Calculated properties

Formula, Space group, System, Theory, Remark, Result
WSi2 deposition via W(CO)6(g) + Si2H6(g) → WSi2(s) + 6 CO(g) + 3 H2(g), -, -, CCSD(T) with measured sublimation enthalpies and rev-vdW-DF2's formation energy of the solid, -, enthalpy change of the reaction at 298 K 1.04 eV
Si-terminated bare CoSi2(111) surface (outermost trilayer Si-Co-Si), -, "surface Si atom (bonded to 3 Co and 3 Si, and to O of the adsorbate; 0.1 Å below the adsorbate-free surface's top heavy atom; one of 3 alike) beside intact adsorbed Ti(OMe)4, coverage 0.91 per nm²", RPBE ΔSCF on r²SCAN+rVV10 geometries, "its lab check passed, but had no case like this", "EB(Si 2p3/2) (EF = 0, calibrated to one experimental line) 99.79 eV; XPS chemical shift of Si 2p3/2 from the substrate component 0.29 eV"
rutile magnesium difluoride, -, gold interstitial, DD-RSH-CAM, "a lower state may be missing; spin-orbit coupling matters here, and is left out; less sure for a partly filled d or f shell; the host's gap may be too wide; the guest may have taken a host atom's site; this method missed its lab check", (2+/+) double donor level above the valence band 6.00 eV; (2+/+) double donor level below the conduction band 8.21 eV; (+/−) transition level above the valence band 9.68 eV; (+/−) transition level below the conduction band 4.54 eV
"SH/H-terminated Ge(100)-(2×1) (one of each per dimer, all SH on the same side of the dimer row)", -, "band of the bend of SH bonded to Ge (mixed with the rock of CH3 bonded to Si; one mode per cell) at the reacting site after the step S-H* + SiMe3(NMe2) → S-SiMe3* + HNMe2, 1.3 nm² cell", rev-vdW-DF2, the product may have lower forms, harmonic vibrational wavenumber ν̃ 742 cm^-1
bare anatase TiO2(101), -, "Cl atom (bonded to Cl, and to Ti of the surface) of intact adsorbed Cl2, coverage 0.86 per nm²", r²SCAN+rVV10, -, Cl–Cl bond length 1.99 Å; chlorine–titanium bond distance to the surface 2.84 Å; z coordinate relative to the highest non-hydrogen atom of the slab without adsorbate 1.8 Å
"thermal ALD of TiSi2 on Si/Ti-terminated C54-TiSi2(131) (axes a < b < c) from Ti(N(CH3)2)3Cp, then SiH3CH3", -, "doses: 10 Pa for 2 s then 100 Pa for 10 s, with 5 s purges", a mean-field microkinetic model on rev-vdW-DF2 (worse than guessing on published processes), "this model missed its lab check; the precursor already loosens a ligand as it lands; the model has no sink for the precursor's carbon, so any that stays limits growth; saturation is unsure, as dense layers rebuild the surface; no growth of TiSi2, with solid SiC favoured; that may be false, as this functional puts deposition too far uphill", net Si gain per ALD cycle at a substrate temperature of 100 °C 0.00 atoms/nm²; net Ti gain per ALD cycle at a substrate temperature of 100 °C 0.00 atoms/nm²; net Si gain per ALD cycle at a substrate temperature of 300 °C 0.00 atoms/nm²; net Ti gain per ALD cycle at a substrate temperature of 300 °C 0.00 atoms/nm²
Re_4 cluster on 1L-WS2, -, "lowest form found, unreacted with the surface", HSE06+D3(BJ)//r²SCAN+rVV10, the same calculation in r2SCAN+rVV10 missed its lab check; the intact adatom is only metastable; rests on an intact structure that is metastable against reacting with the surface, Eb = [n E_adatom/slab − E_cluster/slab − (n − 1) E_slab]/n 2.65 eV
Ni-site Zn in amorphous Ni55W45, -, mean over sites, r²SCAN, a learned potential made the glass, QTAIM charge of Zn -0.02 e; Zn Bader volume 11.3 Å3; magnetic moment per Zn atom 0 Bohr magnetons; distance from Zn to its nearest neighbor 2.35 Å
YAl3N4, Cm, "Re on Y's site, an ordered alloy", HSE06, -, PL band width W(300 K) for hole capture by the +1 state 0.56 eV
amorphous 10:1:1 indium-gallium-zinc oxide, -, "O atom (bonded to 3 In; 3.38 Å from the defect) at an O vacancy (charge +2; the missing O was bonded to 4 In; nearest metals In at 2.1 Å, In at 2.4 Å, In at 2.4 Å, In at 2.7 Å and In at 3.6 Å)", r²SCAN, such values missed their lab check; a learned potential made the glass, ¹⁷O quadrupolar coupling constant C_Q 5.70 MHz; EFG tensor asymmetry 0.56
gallium dangling bond back-bonded to three nitrogen atoms near the interface of Si3N4 with the (1-100) surface of GaN, -, "0.6 Å into the GaN from interface 1, Fermi level at the VBM of GaN, against H2 molecules", HISS, one site in one model; not checked against measurements, "defect formation energy with the hydrogen-passivated site as the starting structure, charge +1 -2.59 eV; defect formation energy with the hydrogen-passivated site as the starting structure, charge 0 0.89 eV; defect formation energy with the hydrogen-passivated site as the starting structure, charge -1 5.08 eV"
"ZrO2 in the tetragonal P42/nmc structure with La replacing 12.5% of the cations, charge-balanced by vacancies on 3.12% of the O sites", -, "clamped to the polar phase's (001) plane at 0% biaxial strain, in its own lowest orientation, one quasi-random Zr28La4O62 cell", HSE06 on r²SCAN+rVV10 geometries, the same calculation in r2SCAN+rVV10 missed its lab check; the polar phase is strongly distorted, energy relative to the polar orthorhombic Pca2_1 film -21.1 meV per formula unit
oxygen vacancy (V_O) in the vicinity of the HfO2/GaN(0001) interface, -, "0.8 Å into the amorphous HfO2 from interface 1, the Ga face, (0001), of GaN against HfO2, at a site bonded to 1 Ga + 2 Hf", TASK, one site in one model; a metastable level in HSE06; includes a wider rearrangement of the stack; not converged with the cell's size; a lower structure may be missing; the same calculation in HSE06 missed its lab check, "Et − Ev (+2/+1), GaN 1.53 eV"
wurtzite GaN, P63mc, "Zn on Ga's site next to a vacancy of N, charge +1, spin 1/2, about Cs symmetry, nucleus: Ga with 4 N at 1.93 to 1.98 Å, 3.07 Å from the atom with the most spin, mean of 2 alike", r²SCAN on HSE06 geometries, "this charge is never the stable one; rough, as it's sensitive to the k-mesh; the isotropic part lacks core polarization; in a test radical the isotropic part was over 25% off the all-electron value", gallium-69 contact hyperfine constant 23.7 MHz; axial hyperfine coupling constant b of ⁶⁹Ga (with A∥ = a + 2b) 1.73 MHz
Hf(NH3)Cl4(ads) → Hf(NH3)Cl3(ads) + Cl(ads) on HfN(100) with mixed Hf/N termination, -, -, harmonic transition-state theory on RPBE//rev-vdW-DF2, -, "200 °C forward rate constant, log10(k/s⁻¹) 2.8; 300 °C forward rate constant, log10(k/s⁻¹) 4.5; 400 °C forward rate constant, log10(k/s⁻¹) 5.7; log10(k_rev/s⁻¹) at 300 °C, per site at unit coverages 7.7"
Si dangling bond back-bonded to two Si and one O near the HfSiO4/Si(001) interface, -, "0.7 Å into the Si from interface 1, the upper (001) face of Si against HfSiO4, total charge 0, reaction: among the atoms of Si• + HCl, a step that breaks O-Hf and O-H and forms Si-H and Si-Cl", HSE06 + transition-state theory with a kT/h prefactor, one path at one site in one model; a more direct path may be much lower; not checked against measurements, "log10(k_reverse [s⁻¹]) at 125 °C, incl. ZPE -2.1; log10(k_reverse [s⁻¹]) at 400 °C, incl. ZPE 4.2"